Calculated properties

At the harmonic transition-state theory on r2SCAN+rVV10//rev-vdW-DF2 level, the reaction Rh(hfac)(CO)2* → Rh(CO)2* + hfac* on Rh(111) precovered with 7.6 O per nm² (1.57 nm² cell, hfac: hexafluoroacetylacetonate) (remark: the same calculation in rev-vdW-DF2 missed its lab check on clean surfaces' barriers; the layer has a lower arrangement that the search missed; the barrier may be too high, as the path starts above the reactants' lowest state; the layer rearranges into a higher form than its reference, and a lower one may exist; the search may have missed a lower arrangement of the layer; the slab's lower magnetic state isn't used; may be too fast, as any rise to the separated fragments isn't counted) shows a base-10 logarithm of the reaction probability per incident gas molecule at 300 °C, if not blocked by the layer of -6.5.
At the harmonic transition-state theory on RPBE//rev-vdW-DF2 level, chd(ads) → cyclo[CH2CHCHCHCHCH](ads) + H(ads) on PF3-precovered Ir(111) (2.9 PF3 per nm²) (1.03 nm² cell, chd: 1,3-cyclohexadiene) (remark: any barrier to entering the layer is left out; may be too fast, as any rise to the separated fragments isn't counted) shows a base-10 logarithm of the reaction probability per incident gas molecule at 300 °C, if not blocked by the layer of -10.6.
According to harmonic transition-state theory on rev-vdW-DF2, the reaction HCOOH* → HCO* + OH* on Mo(321) precovered with 1.8 acac per nm² (1.67 nm² cell, acac: acetylacetonate) (remark: this method missed its lab check on clean surfaces' barriers; the layer has a lower arrangement that the search missed; any barrier to entering the layer is left out) has a base-10 logarithm of the reaction probability per incident gas molecule at 300 °C, if not blocked by the layer of 0.0.
At the harmonic transition-state theory on r2SCAN+rVV10//rev-vdW-DF2 level, Al(CH3)3* → Al(CH3)2* + CH3* on Ru(0001) precovered with 9.8 O atoms/nm² (surface cell area 1.02 nm²) (remark: the same calculation in rev-vdW-DF2 missed its lab check on clean surfaces' barriers; any barrier to entering the layer is left out; no saddle, as the path falls straight to the products; may be too fast, as any rise to the separated fragments isn't counted) shows a base-10 logarithm of the reaction probability per incident gas molecule at 300 °C, if not blocked by the layer of 0.0.
At the harmonic transition-state theory on r2SCAN+rVV10//rev-vdW-DF2 level, the reaction HF* → F* + H* on Ru/Si-terminated CsCl-type RuSi(110) precovered with 14.4 F per nm² (surface cell area 0.97 nm²) (remark: the same calculation in rev-vdW-DF2 missed its lab check on clean surfaces' barriers; the layer has a lower arrangement that the search missed; the surface itself rearranges; counts from the reactant's rearranged layer; the search may have missed a lower arrangement of the layer; may include a further rebuilding of the surface; the layer is metastable) shows a base-10 logarithm of the reaction probability per incident gas molecule at 300 °C, if not blocked by the layer of -11.1.
At the harmonic transition-state theory on r2SCAN+rVV10//rev-vdW-DF2 level, the reaction CoCp(CO)2* → Co(CO)2* + (Cp)* on Si-terminated CoSi2(111) precovered with 6.1 Co per nm² (surface cell area 1.49 nm²) (remark: the same calculation in rev-vdW-DF2 missed its lab check on clean surfaces' barriers; may include the slab's own magnetism; may be too fast, as any rise to the separated fragments isn't counted; DFT didn't follow the whole path) shows a base-10 logarithm of the reactive sticking coefficient at 300 °C of 0.0.
According to harmonic transition-state theory on r2SCAN+rVV10//rev-vdW-DF2, the reaction Ni(iPr-dad)2* → Ni(iPr-dad)* + iPr-dad* on Ni/Si-terminated NiSi(111) precovered with 3.9 I per nm² (1.54 nm² cell, iPr-dad: 1,4-diisopropyl-1,4-diazabutadiene) (remark: the same calculation in rev-vdW-DF2 missed its lab check on clean surfaces' barriers; a lower path may have been missed; any barrier to entering the layer is left out; may be too fast, as any rise to the separated fragments isn't counted) has a base-10 logarithm of the reaction probability per incident gas molecule at 300 °C, if not blocked by the layer of -1.2.
At the harmonic transition-state theory on optB88-vdW//rev-vdW-DF2 level, the elementary step Ni(PF3)4* + * → Ni(PF3)3* + PF3* on Si-terminated NiSi2(111) (remark: the same calculation in rev-vdW-DF2 missed its lab check on barriers; only an estimate, as no saddle converged) shows a base-10 logarithm of the reactive sticking coefficient at 300 °C of -9.0.
According to harmonic transition-state theory on optB88-vdW//rev-vdW-DF2, the reaction Sc(Me-amd)Cp2* → Sc(Me-amd)(Cp)* + (Cp)* on Al/Sc-terminated Al3Sc(111) precovered with 2.0 (Cp) per nm² (2.03 nm² cell, Me-amd: N,N'-dimethylacetamidinate) (remark: the same calculation in rev-vdW-DF2 missed its lab check on clean surfaces' barriers; the path may rise further; any barrier to entering the layer is left out; only an estimate, as no saddle converged; may be too fast, as any rise to the separated fragments isn't counted) has a base-10 logarithm of the reaction probability per incident gas molecule at 300 °C, if not blocked by the layer of -1.8.
At the harmonic transition-state theory on rev-vdW-DF2 level, the SiH3Cl* → SiH3* + Cl* step on Si-terminated TaSi2(10-12) at a N(CH3)2 precoverage of 3.9 nm⁻² (surface cell area 1.53 nm²) (remark: this method missed its lab check on clean surfaces' barriers; the layer rearranges into a higher form than its reference, and a lower one may exist) shows a base-10 logarithm of the reaction probability per incident gas molecule at 300 °C, if not blocked by the layer of -10.2.
At the harmonic transition-state theory on RPBE//rev-vdW-DF2 level, the reaction AlH3(N(CH3)3)* → AlH3* + N(CH3)3* on Al-terminated γ-TiAl(110) precovered with 8.8 CH3 per nm² (1.37 nm² cell) (remark: the surface itself rearranges; counts from the reactant's rearranged layer; the search may have missed a lower arrangement of the layer; may include a further rebuilding of the surface; the layer is metastable; only an estimate, as no saddle converged; may be too fast, as any rise to the separated fragments isn't counted) shows a base-10 logarithm of the reaction probability per incident gas molecule at 300 °C, if not blocked by the layer of -5.2.
At the harmonic transition-state theory on RPBE//rev-vdW-DF2 level, the reaction Cu(Me-amd)* → Cu(CH3NC(CH3)NCH2)* + H* on Al-terminated θ-CuAl2(001) precovered with 6.2 C2H5 per nm² (1.46 nm² cell, Me-amd: N,N'-dimethylacetamidinate) (remark: the layer has a lower arrangement that the search missed; the surface itself rearranges; the layer rearranges into a higher form than its reference, and a lower one may exist; may be too fast, as any rise to the separated fragments isn't counted) shows a base-10 logarithm of the reaction probability per incident gas molecule at 300 °C, if not blocked by the layer of -23.9.
At the harmonic transition-state theory on RPBE//rev-vdW-DF2 level, H loss from Si3H8* to give SiH3SiHSiH3* and H* on the Si-terminated (110) facet of Mo3Si already carrying 17.0 O adatoms per nm² (surface cell area 1.35 nm²) (remark: the layer has a lower arrangement that the search missed; the saddle has no imaginary mode on a rigid slab; the surface itself rearranges; counts from the reactant's rearranged layer; the top may be too high, as its layer is in a higher form than the reactant's; the search may have missed a lower arrangement of the layer; may include a further rebuilding of the surface; may be too fast, as any rise to the separated fragments isn't counted) shows a base-10 logarithm of the reaction probability per incident gas molecule at 300 °C, if not blocked by the layer of -24.5.
At the harmonic transition-state theory on RPBE//rev-vdW-DF2 level, the Ta(CH3)3Cl2* → Ta(CH3)3Cl* + Cl* step on Al-terminated Al3Ta(110) at a C2H5 precoverage of 5.0 nm⁻² (surface cell area 1.4 nm²) (remark: the barrier may be too high, as the path starts above the reactants' lowest state; the layer rearranges into a higher form than its reference, and a lower one may exist; may be too fast, as any rise to the separated fragments isn't counted) shows a base-10 logarithm of the reaction probability per incident gas molecule at 300 °C, if not blocked by the layer of -21.1.
According to harmonic transition-state theory on r2SCAN+rVV10//rev-vdW-DF2, Si2H6(a) → SiH3SiH2(a) + H(a) on Si-terminated t-MoSi2(112) predosed to a coverage of 6.5 Br atoms/nm² (surface cell area 1.24 nm²) (remark: the same calculation in rev-vdW-DF2 missed its lab check on clean surfaces' barriers; the layer has a lower arrangement that the search missed; the surface itself rearranges) has a base-10 logarithm of the reaction probability per incident gas molecule at 300 °C, if not blocked by the layer of -8.6.
At the harmonic transition-state theory on RPBE//rev-vdW-DF2 level, the reaction HCl* → Cl* + H* on Si-terminated PtSi(011) (axes b < a < c) precovered with 7.6 Pt per nm² (1.58 nm² cell) (remark: the layer has a lower arrangement that the search missed; the saddle has no imaginary mode on a rigid slab) shows a base-10 logarithm of the reactive sticking coefficient at 300 °C of -4.0.
At the harmonic transition-state theory on rev-vdW-DF2 level, the reaction AlH(CH3)2* → AlH(CH3)* + CH3* on Al-terminated RuAl(100) precovered with 3.1 (Cp) per nm² (surface cell area 1.61 nm²) (remark: this method missed its lab check on clean surfaces' barriers; any barrier to entering the layer is left out; no saddle, and the path may rise further) shows a base-10 logarithm of the reaction probability per incident gas molecule at 300 °C, if not blocked by the layer of -4.3.
At the harmonic transition-state theory on RPBE//rev-vdW-DF2 level, the reaction AlH(CH3)2* → AlH(CH3)* + CH3* on Al/Ni-terminated NiAl(110) precovered with 3.0 (EtCp) per nm² (1.64 nm² cell) (remark: the saddle has no imaginary mode on a rigid slab; any barrier to entering the layer is left out) shows a base-10 logarithm of the reaction probability per incident gas molecule at 300 °C, if not blocked by the layer of -8.6.
At the harmonic transition-state theory on r2SCAN+rVV10//rev-vdW-DF2 level, the reaction SiH2I2* → SiH2I* + I* on Si-terminated NbSi2(10-12) precovered with 16.3 F per nm² (1.53 nm² cell) (remark: the same calculation in rev-vdW-DF2 missed its lab check on clean surfaces' barriers; the layer has a lower arrangement that the search missed; the surface itself rearranges; the layer rearranges into a higher form than its reference, and a lower one may exist; may include a further rebuilding of the surface; only an estimate, as no saddle converged) shows a base-10 logarithm of the reaction probability per incident gas molecule at 300 °C, if not blocked by the layer of -21.4.
According to harmonic transition-state theory on RPBE//rev-vdW-DF2, the reaction Ni(CH2CHCH2)(Cp)* → Ni(Cp)* + CH2CHCH2* on Ni-terminated δ-Ni2Si(100) (axes b < a < c) precovered with 22.9 Ni per nm² (1.05 nm² cell) (remark: the barrier may be too high, as the path starts above the reactants' lowest state; the program warned about an electronic state; no saddle was found on the path; may be too fast, as any rise to the separated fragments isn't counted) has a base-10 logarithm of the reactive sticking coefficient at 300 °C of 0.0.
According to harmonic transition-state theory on r2SCAN+rVV10//rev-vdW-DF2, the splitting of adsorbed AlCl3 into adsorbed AlCl2 and one chlorine adatom on Al-terminated Al3Ti(110) with aluminum predeposited at an areal density of 17.1 atoms/nm² (surface cell area 1.4 nm²) (remark: the same calculation in rev-vdW-DF2 missed its lab check on clean surfaces' barriers; may be too fast, as any rise to the separated fragments isn't counted) has a base-10 logarithm of the reactive sticking coefficient at 300 °C of 0.0.
At the harmonic transition-state theory on RPBE//rev-vdW-DF2 level, the reaction SiHCl3* → SiCl3* + H* on Si-terminated MnP-type RhSi(011) (axes b < a < c) precovered with 10.1 F per nm² (1.58 nm² cell) (remark: the layer has a lower arrangement that the search missed; the surface itself rearranges; counts from the reactant's rearranged layer; the top may be too high, as its layer is in a higher form than the reactant's; may include a further rebuilding of the surface; any barrier to entering the layer is left out; may be too fast, as any rise to the separated fragments isn't counted) shows a base-10 logarithm of the reaction probability per incident gas molecule at 300 °C, if not blocked by the layer of -20.4.
According to harmonic transition-state theory on RPBE//rev-vdW-DF2, AlH(CH3)2(ad) → Al(CH3)2(ad) + H(ad) on Al/Ir-terminated IrAl(110) precovered with CH3 at 7.8 × 10¹⁴ cm⁻² (surface cell area 1.02 nm²) (remark: the surface itself rearranges; the layer rearranges into a higher form than its reference, and a lower one may exist; any barrier to entering the layer is left out) has a base-10 logarithm of the reaction probability per incident gas molecule at 300 °C, if not blocked by the layer of -23.9.
At the harmonic transition-state theory on optB88-vdW//rev-vdW-DF2 level, Co(CH2CHCH2)(CO)3* → Co(CH2CHCH2)(CO)2* + CO* on the (100) face of CoSi, Co/Si-terminated, with 2.6 CH2CHCH2 nm⁻² preadsorbed (surface cell area 1.56 nm²) (remark: the same calculation in rev-vdW-DF2 missed its lab check on clean surfaces' barriers; the barrier may be too high, as the path starts above the reactants' lowest state; any barrier to entering the layer is left out; may be too fast, as any rise to the separated fragments isn't counted) shows a base-10 logarithm of the reaction probability per incident gas molecule at 300 °C, if not blocked by the layer of -1.3.